{"compound": "Co₃Ni₃Cu", "space_group": "R3m", "system": "substitutional Pd on the Co site (next to 9 Co and 3 Ni), 16.7% Pd", "method": "BEEF-vdW", "density of electronic states g(E) within roughly 0.4 eV on either side of the Fermi level [states/eV per atom]": 1.123, "spin polarization ratio near the Fermi energy [%]": -64.84, "net spin magnetisation per cell [μ_B]": 11.91, "largest atomic spin magnetic moment [μ_B]": 1.718}
{"compound": "Ta₅Ga₂C₃", "space_group": "R3̄m", "system": "substitutional Si on the Ga site, 1 in 8", "method": "OFR2", "density of electronic states g(E) within roughly 0.4 eV on either side of the Fermi level [states/eV per atom]": 0.294}
{"compound": "FePt₂Ni₅", "space_group": "Cmmm", "system": "neutral antisite Pt on the Fe sublattice, 32-atom cell", "method": "PBEsol", "density of electronic states g(E) within roughly 0.4 eV on either side of the Fermi level [states/eV per atom]": 1.304, "spin polarization ratio near the Fermi energy [%]": -38.89, "net spin magnetisation per cell [μ_B]": 24, "largest atomic spin magnetic moment [μ_B]": 2.921}
{"compound": "La₂Pd₃AuGa₄", "space_group": "P4̄m2", "system": "neutral vacancy on the Ga sublattice (site 2 of 3), 30-atom cell", "method": "PBEsol", "density of electronic states g(E) within roughly 0.4 eV on either side of the Fermi level [states/eV per atom]": 0.666}
{"compound": "MAX-phase Ti₂AlN", "system": "substitutional Li on the Al site, 1 in 8", "method": "LDA", "density of electronic states g(E) within roughly 0.4 eV on either side of the Fermi level [states/eV per atom]": 0.517}
{"compound": "CaLa₃Se₄", "space_group": "Cmmm", "system": "neutral vacancy on the Se sublattice (next to 1 Ca and 5 La), 32-atom cell", "method": "r2SCAN", "density of electronic states g(E) within roughly 0.4 eV on either side of the Fermi level [states/eV per atom]": 0.526}
{"compound": "W₂TiMoS₈", "space_group": "P3m1", "system": "substitutional vanadium on the Mo site, 1 in 4", "method": "HSE06+D3(BJ)", "density of electronic states g(E) within roughly 0.4 eV on either side of the Fermi level [states/eV per atom]": 0.116}
{"compound": "La₂Pt₃MnSi₄", "space_group": "P4̄m2", "method": "PBEsol", "density of electronic states g(E) within roughly 0.4 eV on either side of the Fermi level [states/eV per atom]": 0.549, "spin polarization ratio near the Fermi energy [%]": 2.10, "largest atomic spin magnetic moment [μ_B]": 2.737}
{"compound": "Y2NiGe6", "space_group": "Pm", "system": "Hf substituting for Y (10-fold site), 1 in 8", "method": "r²SCAN+SOC", "density of electronic states g(E) within roughly 0.4 eV on either side of the Fermi level [states/eV per atom]": 0.242}
{"compound": "Hf₃TiV₆Mo₄", "space_group": "Cm", "method": "HSE06", "density of electronic states g(E) within roughly 0.4 eV on either side of the Fermi level [states/eV per atom]": 0.871}
{"compound": "Ti₃Ta₄NbC₄", "space_group": "P3m1", "system": "substitutional Zr on the Nb site, 1 in 4", "method": "HSE06", "density of electronic states g(E) within roughly 0.4 eV on either side of the Fermi level [states/eV per atom]": 0.471}
{"compound": "Hf₇Nb₁₂Mo₂W₇C₂₁", "space_group": "R3", "system": "far pair", "method": "PBEsol", "density of electronic states g(E) within roughly 0.4 eV on either side of the Fermi level [states/eV per atom]": 0.329}
{"compound": "β-ZrSi", "space_group": "Cmcm", "system": "Zn substituting for Si, 1 in 12", "method": "mBEEF", "density of electronic states g(E) within roughly 0.4 eV on either side of the Fermi level [states/eV per atom]": 0.341}
{"compound": "MgLaCd", "space_group": "Cmcm", "method": "LDA", "density of electronic states g(E) within roughly 0.4 eV on either side of the Fermi level [states/eV per atom]": 0.735}
{"compound": "PtNi₅Sn₂", "space_group": "I4/mmm", "system": "substitutional Pb on the Sn site, 1 in 8", "method": "r2SCAN", "density of electronic states g(E) within roughly 0.4 eV on either side of the Fermi level [states/eV per atom]": 0.690}
{"compound": "V₃CrRh₂₀", "space_group": "Fmm2", "method": "r²SCAN+rVV10", "density of electronic states g(E) within roughly 0.4 eV on either side of the Fermi level [states/eV per atom]": 1.085, "ΔE_mix vs. P6̄2m CrRh₅ and P6̄2m VRh₅ [meV atom⁻¹]": -1.911}
{"compound": "Mg₂NiAl₃", "space_group": "P6₃/mmc", "system": "neutral vacancy on the Al sublattice, 36-atom cell", "method": "HSE12", "density of electronic states g(E) within roughly 0.4 eV on either side of the Fermi level [states/eV per atom]": 0.248}
{"compound": "Ti₃VN₄", "space_group": "Cmmm", "system": "neutral vacancy on the vanadium sublattice, 32-atom cell", "method": "SCAN", "density of electronic states g(E) within roughly 0.4 eV on either side of the Fermi level [states/eV per atom]": 0.434}
{"compound": "MgTiNi₄", "space_group": "F4̄3m", "system": "substitutional Au on the Ni site, 1 in 16", "method": "r2SCAN", "density of electronic states g(E) within roughly 0.4 eV on either side of the Fermi level [states/eV per atom]": 0.811}
{"compound": "Ta2NbIr", "space_group": "P42/mmc", "system": "neutral Nb vacancy, 32-atom cell", "method": "r2SCAN", "density of electronic states g(E) within roughly 0.4 eV on either side of the Fermi level [states/eV per atom]": 0.602}
{"compound": "Ta2Nb5Pd", "space_group": "I4/mmm", "system": "neutral Nb-on-Pd antisite, 32-atom cell", "method": "r2SCAN", "density of electronic states g(E) within roughly 0.4 eV on either side of the Fermi level [states/eV per atom]": 1.046}
{"compound": "Sr5Au2Ag", "space_group": "Fmmm", "method": "HSE06", "density of electronic states g(E) within roughly 0.4 eV on either side of the Fermi level [states/eV per atom]": 0.531}
{"compound": "MgScZr₂C", "space_group": "P4/mmm", "method": "HSE06", "density of electronic states g(E) within roughly 0.4 eV on either side of the Fermi level [states/eV per atom]": 0.409}
{"compound": "TaSiC₂", "space_group": "R3m", "system": "neutral vacancy on the Ta sublattice, 28-atom cell", "method": "LAK", "remark": "doubtful: the average over energy may be far from the value at the Fermi level itself, and can even change the other way", "density of electronic states g(E) within roughly 0.4 eV on either side of the Fermi level [states/eV per atom]": 0.225}
{"compound": "Sc₃Cu₂Zn", "space_group": "P3̄m1", "system": "neutral vacancy on the Zn sublattice, 36-atom cell", "method": "PBEsol", "density of electronic states g(E) within roughly 0.4 eV on either side of the Fermi level [states/eV per atom]": 0.902}
{"compound": "antiperovskite Cr₃GaN", "space_group": "Pm3̄m", "system": "substitutional P on the N site, 1 in 8", "method": "mBEEF", "density of electronic states g(E) within roughly 0.4 eV on either side of the Fermi level [states/eV per atom]": 0.879}
{"compound": "dicalcium cuprate", "space_group": "Immm", "system": "substitutional As on the O site (next to 1 Cu), 1 in 15", "method": "HSE06", "remark": "doubtful: the average over energy may be far from the value at the Fermi level itself, and can even change the other way", "density of electronic states g(E) within roughly 0.4 eV on either side of the Fermi level [states/eV per atom]": 0.104}
{"compound": "HfTiV₂Se₈", "system": "two-dimensional structure", "method": "LDA", "density of electronic states g(E) within roughly 0.4 eV on either side of the Fermi level [states/eV per atom]": 0.570, "spin polarization ratio near the Fermi energy [%]": 30.65, "largest atomic spin magnetic moment [μ_B]": 0.733}
{"compound": "L21 ScCu₂Ga", "method": "rev-vdW-DF2", "density of electronic states g(E) within roughly 0.4 eV on either side of the Fermi level [states/eV per atom]": 0.348}
{"compound": "plutonium phosphide", "space_group": "Fm3̄m", "system": "substitutional S on the P site, 1 in 16", "method": "r2SCAN", "remark": "doubtful: the cell isn't fully relaxed", "density of electronic states g(E) within roughly 0.4 eV on either side of the Fermi level [states/eV per atom]": 1.123, "spin polarization ratio near the Fermi energy [%]": 93.05, "net spin magnetisation per cell [μ_B]": 80.65, "largest atomic spin magnetic moment [μ_B]": 4.714}
{"compound": "CoPt₃", "space_group": "Pm3̄m", "system": "substitutional Ni on the Pt site, 1 in 24", "method": "r2SCAN", "density of electronic states g(E) within roughly 0.4 eV on either side of the Fermi level [states/eV per atom]": 0.780, "spin polarization ratio near the Fermi energy [%]": -23.51, "largest atomic spin magnetic moment [μ_B]": 2.262}
{"compound": "Rh2CuSi", "space_group": "Fm-3m", "system": "Ru substituting for Rh, 1 in 16", "method": "HSE06", "density of electronic states g(E) within roughly 0.4 eV on either side of the Fermi level [states/eV per atom]": 0.292}